Calculated properties

formula & space group & system & theory & work function Φ [eV] \\
\hline
AgAuCuSn(11-20) surface & #156 & 4.2 Å film & rev-vdW-DF2 & 4.55 \\